Simulation summary

[r²SCAN] RbNaPtS2 (Cmc21): Vzz at the Rb nucleus = 3.91 ×10²¹ V/m², EFG asymmetry parameter η at the Rb site = 0.08, absolute value of eQV_zz/h at the rubidium nucleus = 12.6 MHz, highest nuclear quadrupole resonance frequency of rubidium = 6.32 MHz, Vzz at the Na nucleus = -0.67 ×10²¹ V/m², EFG asymmetry parameter η at the Na site = 0.04
[r²SCAN] tetragonal LaAgAl₃ (I4̄m2): Vzz at the La nucleus = 4.61 ×10²¹ V/m², EFG asymmetry parameter η at the La site = 0.00, absolute value of eQV_zz/h at the lanthanum nucleus = 22.9 MHz, highest nuclear quadrupole resonance frequency of lanthanum = 4.92 MHz, Vzz at the Ag nucleus = -5.64 ×10²¹ V/m², EFG asymmetry parameter η at the Ag site = 0.00